Cl4 Nb2 S3 (P1, No. 1); r2SCAN+rVV10; density: 3.34 g/cm³; energy above competing phases: 14 meV/atom; cohesive energy: 4.47 eV/atom